Simulation summary

At the PBEsol+U level, Eu2FeH6 (Fm-3m) (+1% biaxial strain in the (001) plane) shows a lowest zone-center optical phonon frequency (negative if imaginary) of 103.7 cm⁻¹.

At the r²SCAN level, hexagonal Ge1 Ni1 Zr1 (P6̄2m) shows a heat of formation of -0.76 eV/atom.